First-principles data

anatase TiO2 with 4 Sc for Ti and 4 Ta for Ti in 8 formula units, lowest arrangement found, stress-free, space group P2/c, the ideal anatase cell's axes a ≤ b; DFT-LDA (remark: the same calculation in PBEsol on the r2SCAN+rVV10 structure missed its lab check); optical permittivity along a: 4.64; optical permittivity along b: 4.64; optical permittivity along c: 4.51
perovskite LaScO3, (001) film at +3% biaxial strain, space group P21/m, pseudocubic axes a ≤ b; DFT (PBEsol) (remark: the same calculation in PBEsol on the r2SCAN+rVV10 structure missed its lab check); optical permittivity along a: 5.10; optical permittivity along b: 4.93; optical permittivity along c: 5.12
SrTiO3 (perovskite, 4 f.u. cell, 1 Ba in place of Sr), (001) film clamped to the lattice of SrMoO3, space group Pm, pseudocubic axes a ≤ b; DFT-LDA (remark: the same calculation in PBEsol on the r2SCAN+rVV10 structure missed its lab check; for one orientation of the dopants); optical permittivity along a: 6.06; optical permittivity along b: 6.06; optical permittivity along c: 6.35
perovskite SrTiO3 with 4 Ca for Sr in 8 formula units, one quasi-random cell, (110) film clamped to the lattice of SrRuO3, space group P1, pseudocubic axes a ≤ b; PBEsol on r2SCAN+rVV10 geometries (remark: this method missed its lab check; functionals give different space groups; for one orientation of the dopants); optical permittivity along a: 6.05; optical permittivity along b: 5.52; optical permittivity along c: 6.04
Ruddlesden-Popper Sr2TiO4 with 2 La_Sr + 2 Sc_Ti in a supercell of 4 formula units, lowest arrangement found, stress-free, space group Pc, the ideal Ruddlesden-Popper cell's axes a ≤ b; PBEsol on r2SCAN+rVV10 geometries (remark: this method missed its lab check); optical permittivity along a: 4.74; optical permittivity along b: 4.74; optical permittivity along c: 4.66
SrTiO3 (perovskite, 8 f.u. cell, 4 Ba in place of Sr), one quasi-random cell, (001) film clamped to the lattice of LaNiO3, space group P42mc, pseudocubic axes a ≤ b; DFT (PBEsol) (remark: the same calculation in PBEsol on the r2SCAN+rVV10 structure missed its lab check; functionals give different forms of the perovskite cell; for one orientation of the dopants); optical permittivity along a: 5.87; optical permittivity along b: 5.87; optical permittivity along c: 4.95
SrTiO3 (perovskite, 4 f.u. cell, 1 Hf in place of Ti), pseudomorphic (001) film on SrVO3, P4 phase, pseudocubic frame with a ≤ b; PBEsol on r2SCAN+rVV10 geometries (remark: this method missed its lab check; for one orientation of the dopants); optical permittivity along a: 5.68; optical permittivity along b: 5.68; optical permittivity along c: 5.29
Si-alloyed anatase TiO2 with 1 Si on the Ti sublattice per 8 formula units, equilibrium P-42m lattice, parent anatase cell axes ordered so that a ≤ b; DFT-LDA (remark: the same calculation in PBEsol on the r2SCAN+rVV10 structure missed its lab check); optical permittivity along a: 6.42; optical permittivity along b: 6.42; optical permittivity along c: 6.03
perovskite-structured SrHfO3, epitaxial (110) film, 0% in-plane biaxial strain, P-1 symmetry, axes apc ≤ bpc; DFT (PBEsol) (remark: the same calculation in PBEsol on the r2SCAN+rVV10 structure missed its lab check); optical permittivity along a: 4.42; optical permittivity along b: 4.45; optical permittivity along c: 4.45
anatase TiO2 with 1 Be for Ti and 1 interstitial Be in 8 formula units, lowest arrangement found, stress-free, space group P1, the ideal anatase cell's axes a ≤ b; DFT-LDA (remark: the same calculation in PBEsol on the r2SCAN+rVV10 structure missed its lab check); optical permittivity along a: 6.20; optical permittivity along b: 6.45; optical permittivity along c: 5.57
perovskite-structured BiAlO3, unstressed R3c structure, pseudo-cubic axes ordered a ≤ b ≤ c; DFT (PBEsol) (remark: the same calculation in PBEsol on the r2SCAN+rVV10 structure missed its lab check); optical permittivity along a: 6.22; optical permittivity along b: 6.23; optical permittivity along c: 6.23
TiO2 in its anatase form, (001) film clamped to the lattice of SrVO3, space group I41/amd, the ideal anatase cell's axes a ≤ b; PBEsol on r2SCAN+rVV10 geometries (remark: this method missed its lab check); optical permittivity along a: 6.89; optical permittivity along b: 6.89; optical permittivity along c: 6.37
(Al + F)-doped rutile TiO2 (8-f.u. cell, 1 Ti replaced with Al, 1 O replaced with F), lowest-energy arrangement considered, -2% biaxial epitaxial strain, (110) film, space group Cm, No. 8, ideal rutile axes ordered a ≤ b; r2SCAN+rVV10 (remark: not checked against measurements; from finite fields, so perhaps 2-3% low); optical permittivity along a: 5.39; optical permittivity along b: 5.39; optical permittivity along c: 6.29
r-TiO2 (rutile phase), (100) film strained 50% of the way to the lattice of WO2, space group C2, the ideal rutile cell's axes; DFT (PBEsol) (remark: the same calculation in PBEsol on the r2SCAN+rVV10 structure missed its lab check); optical permittivity along a: 6.86; optical permittivity along b: 7.10; optical permittivity along c: 8.72
TiO2 in its anatase form, film orientation: (112), biaxial strain: -1%, space group: C2/c, axes: ideal anatase cell with a ≤ b; DFT-LDA (remark: the same calculation in PBEsol on the r2SCAN+rVV10 structure missed its lab check); optical permittivity along a: 6.91; optical permittivity along b: 6.91; optical permittivity along c: 6.27
(Ga, Sb) co-doped rutile TiO2 with 2 Ga and 2 Sb on Ti sites in 8 formula units, lowest arrangement found, stress-free, space group Cmmm, the ideal rutile cell's axes a ≤ b; PBEsol on r2SCAN+rVV10 geometries (remark: this method missed its lab check); optical permittivity along a: 5.40; optical permittivity along b: 5.40; optical permittivity along c: 6.53
TiO2 in its anatase form, (001) film clamped to the lattice of LaNiO3, space group I41/amd, the ideal anatase cell's axes a ≤ b; PBEsol on r2SCAN+rVV10 geometries (remark: this method missed its lab check); optical permittivity along a: 6.89; optical permittivity along b: 6.89; optical permittivity along c: 6.35
(La, W) co-doped rutile TiO2 with 2 La and 1 W on Ti sites in 8 formula units, energetically most favorable arrangement found, stress-free (P1), referred to the ideal rutile cell with a ≤ b; DFT (PBEsol) (remark: the same calculation in PBEsol on the r2SCAN+rVV10 structure missed its lab check; the rutile cell is partly reconstructed); optical permittivity along a: 5.02; optical permittivity along b: 4.91; optical permittivity along c: 5.25
perovskite SrTiO3 with 1 La for Sr and 1 Al for Ti in 4 formula units, lowest arrangement found, (110) film at +2% biaxial strain, space group P1, pseudocubic axes a ≤ b; DFT (PBEsol) (remark: the same calculation in PBEsol on the r2SCAN+rVV10 structure missed its lab check; for one orientation of the dopants); optical permittivity along a: 5.64; optical permittivity along b: 5.66; optical permittivity along c: 5.68
anatase TiO2 with 1 Nd for Ti and 1 Ta for Ti in 8 formula units, lowest arrangement found, stress-free, space group P1, the ideal anatase cell's axes a ≤ b; PBEsol on r2SCAN+rVV10 geometries (remark: this method missed its lab check); optical permittivity along a: 6.10; optical permittivity along b: 5.98; optical permittivity along c: 5.48
anatase TiO2 with 2 Sc for Ti and 1 O vacancy in 8 formula units, lowest arrangement found, stress-free, space group P1, the ideal anatase cell's axes a ≤ b; DFT-LDA (remark: the same calculation in PBEsol on the r2SCAN+rVV10 structure missed its lab check; the anatase cell is probably only metastable; the anatase cell is partly reconstructed); optical permittivity along a: 5.63; optical permittivity along b: 5.44; optical permittivity along c: 5.65
anatase TiO2 with 1 Sn for Ti in 8 formula units, (101) film at 0% biaxial strain, space group P-42m, the ideal anatase cell's axes; DFT-LDA (remark: the same calculation in PBEsol on the r2SCAN+rVV10 structure missed its lab check); optical permittivity along a: 6.40; optical permittivity along b: 6.40; optical permittivity along c: 5.93
superlattice of alternating (001) layers of perovskite SrTiO3 and BaTiO3, 2 and 2 cation planes in turn, stress-free, space group Cm, pseudocubic axes a ≤ b; PBEsol on r2SCAN+rVV10 geometries (remark: this method missed its lab check); optical permittivity along a: 6.10; optical permittivity along b: 6.10; optical permittivity along c: 5.99
perovskite-structured CaTiO3, (110) film at +2% biaxial strain, space group Pna21, pseudocubic axes a ≤ b; DFT-LDA (remark: the same calculation in PBEsol on the r2SCAN+rVV10 structure missed its lab check); optical permittivity along a: 6.29; optical permittivity along b: 6.29; optical permittivity along c: 6.03
rocksalt-structured MgO, epitaxial (001) film, +2% in-plane biaxial strain, I4/mmm symmetry, axes apc ≤ bpc; DFT-LDA (remark: the same calculation in PBEsol on the r2SCAN+rVV10 structure missed its lab check); optical permittivity along a: 3.16; optical permittivity along b: 3.16; optical permittivity along c: 3.09
perovskite-structured SrTiO3, (001) film at +2% biaxial strain, space group Ima2, pseudocubic axes a ≤ b; DFT (PBEsol) (remark: the same calculation in PBEsol on the r2SCAN+rVV10 structure missed its lab check); optical permittivity along a: 5.65; optical permittivity along b: 5.65; optical permittivity along c: 6.05
a (100) superlattice of rutile TiO2 and SiO2, 3 and 3 cation planes in turn, stress-free, space group P2/m, the ideal rutile cell's axes; DFT (PBEsol) (remark: the same calculation in PBEsol on the r2SCAN+rVV10 structure missed its lab check); optical permittivity along a: 5.07; optical permittivity along b: 5.27; optical permittivity along c: 6.56
rutile-structured TiO2 with 2 aluminum substituted for titanium and 1 missing oxygen atom per 16 formula units, epitaxial (101) film at 50% of the coherent strain on RuO2, lowest in energy of the configurations tested, P1, referred to ideal rutile axes; DFT (PBEsol) (remark: the same calculation in PBEsol on the r2SCAN+rVV10 structure missed its lab check; the rutile cell can't hold a distortion that may lower it; for one orientation of the dopants); optical permittivity along a: 6.26; optical permittivity along b: 6.17; optical permittivity along c: 7.61
r-TiO2 (rutile phase), (110) film clamped to the lattice of SnO2, space group Ima2, the ideal rutile cell's axes a ≤ b; DFT (PBEsol) (remark: the same calculation in PBEsol on the r2SCAN+rVV10 structure missed its lab check); optical permittivity along a: 6.84; optical permittivity along b: 6.84; optical permittivity along c: 6.67
superlattice of alternating (111) layers of perovskite SrTiO3 and BaTiO3, 3 and 1 cation planes in turn, stress-free, space group Cm, pseudocubic axes a ≤ b ≤ c; PBEsol on r2SCAN+rVV10 geometries (remark: this method missed its lab check); optical permittivity along a: 6.24; optical permittivity along b: 6.19; optical permittivity along c: 6.17
perovskite-structured SrZrO3, (001)-oriented film under +3% biaxial strain, Pnma phase, pseudocubic axes with a ≤ b; DFT-LDA (remark: the same calculation in PBEsol on the r2SCAN+rVV10 structure missed its lab check); optical permittivity along a: 4.69; optical permittivity along b: 4.69; optical permittivity along c: 4.63
Ruddlesden-Popper-type Sr2TiO4, (001)-oriented film under +1% biaxial strain, space group I4/mmm, axes of the ideal Ruddlesden-Popper cell with a ≤ b; PBEsol on r2SCAN+rVV10 geometries (remark: this method missed its lab check); optical permittivity along a: 5.10; optical permittivity along b: 5.10; optical permittivity along c: 4.83